Computed values

La3BiSn4O14 in R-3m, no. 166 by r2SCAN => mean Bader atomic volume of lanthanum 18.0 Å3, mean Bader atomic volume of bismuth 17.8 Å3, mean Bader atomic volume of tin 10.2 Å3, mean Bader atomic volume of oxygen 13.8 Å3
CaMgIn4 in Immm, no. 71 by r2SCAN => mean Bader atomic volume of calcium 16.2 Å3, mean Bader atomic volume of magnesium 9.4 Å3, mean Bader atomic volume of indium 32.9 Å3
La3AlGe in C2/m by r2SCAN => mean Bader atomic volume of lanthanum 29.2 Å3, mean Bader atomic volume of aluminum 29.8 Å3, mean Bader atomic volume of germanium 35.0 Å3
La6CoZn2 in P-62m by r2SCAN => mean Bader atomic volume of lanthanum 28.8 Å3, mean Bader atomic volume of cobalt 22.1 Å3, mean Bader atomic volume of zinc 30.0 Å3